Simulation summary

GGA-PBE gives HfWO4 in Cmmm a Debye temperature (elastic) of 424.2 K. MACE-MPA-0 (machine-learned potential) predicts that YMn6Sn2Si2Ge2 in P6/mmm has a Debye temperature (elastic) of 438.6 K. GGA-PBE predicts that AgInTeSe in Pmm2 has a Debye temperature (elastic) of 163.3 K. GGA-PBEsol gives Pt5Rh3 in I4/mmm a Debye temperature (elastic) of 335.3 K. MACE-MPA-0 (machine-learned potential) predicts that Pb2BiSb3O6S6 in P1 (remark: doubtful: it relaxed to a cell whose proportions differ from the given one's by over 8%) has a Debye temperature (elastic) of 203.1 K. GGA-PBEsol gives ordered TaAs0.5P0.5 in P-6m2 a Debye temperature (elastic) of 422.7 K. GGA-PBEsol predicts that ordered YScAl0.5In0.5N3 in P2/m has a Debye temperature (elastic) of 640.5 K. GGA-PBE gives ordered Li2S0.5Se0.5 in R-3m a Debye temperature (elastic) of 457.3 K. SevenNet-l3i5 (machine-learned potential) predicts that ordered Hf0.25Ti0.75N in Pm-3m has a Debye temperature (elastic) of 643.1 K. GGA-PBE predicts that Ca6SiCO2 in Fm-3m has a Debye temperature (elastic) of 533.6 K. PET-OMat-S (machine-learned potential) predicts that K6InAs3 in P2_1/m has a Debye temperature (elastic) of 129.4 K. GGA-PBE predicts that W2MoN3 in Cm has a Debye temperature (elastic) of 524.1 K. PET-MAD-S 1.6+D3(BJ) (machine-learned potential) predicts that β-tritin tetranitride in P6_3/m has a Debye temperature (elastic) of 297.9 K. SevenNet-0 (machine-learned potential) predicts that NaLiTaNbO6 in R3 has a Debye temperature (elastic) of 349.2 K. MACE-MPA-0 (machine-learned potential) gives CuAu-ordered GaAs0.5P0.5 a Debye temperature (elastic) of 355.1 K. rigid-ion Morse (force field) predicts that Ba2SrTi3O9 in P-3m1 has a Debye temperature (elastic) of 563.6 K. GGA-PBEsol predicts that W6Mo in C2/m has a Debye temperature (elastic) of 389.2 K. PBEsol+D3(BJ) predicts that ordered Zn0.5Cd0.5S in P-4m2 has a Debye temperature (elastic) of 270.0 K. GGA-PBEsol predicts that ordered In0.5Al0.5As0.25Sb0.75 in Amm2 (remark: doubtful) has a Debye temperature (elastic) of 232.0 K. SevenNet-0 (machine-learned potential) predicts that CsKAgGaF6 in F-43m has a Debye temperature (elastic) of 180.4 K. PET-OMat-S (machine-learned potential) gives ScInAlBP4 in Cm a Debye temperature (elastic) of 418.0 K. PET-OMAD-S (machine-learned potential) gives ordered InP0.25As0.75 in Pmm2 a Debye temperature (elastic) of 244.4 K. MACE-MPA-0 (machine-learned potential) gives Ti3Ta2Ru5 in P2/m a Debye temperature (elastic) of 325.4 K. PBE+D3 predicts that CaMgRb2F6 in Fm-3m has a Debye temperature (elastic) of 404.3 K. GGA-PBEsol predicts that SnSi2Ge3 in Cm has a Debye temperature (elastic) of 365.5 K. PET-OMAD-S (machine-learned potential) predicts that YSc2In3AlGaN8 in Cm has a Debye temperature (elastic) of 574.7 K. GGA-PBEsol predicts that ordered CaSe0.5S0.5 in P4/mmm has a Debye temperature (elastic) of 388.0 K. MACE-MPA-0 (machine-learned potential) gives B12Ge2C in Cm a Debye temperature (elastic) of 712.5 K. MACE-MPA-0 (machine-learned potential) predicts that ordered Mg0.25Cd0.5Zn0.25S in Amm2 has a Debye temperature (elastic) of 240.3 K. PET-OMAD-S+D3(BJ) (machine-learned potential) gives ordered Mg2.5Zn0.5Al2N4 in P1 a Debye temperature (elastic) of 718.8 K. MACE-MPA-0 (machine-learned potential) gives ordered AlP0.5As0.5 in Pmn2_1 a Debye temperature (elastic) of 431.9 K. PET-OMAD-S (machine-learned potential) gives KNaH2 in P4/mmm a Debye temperature (elastic) of 373.6 K.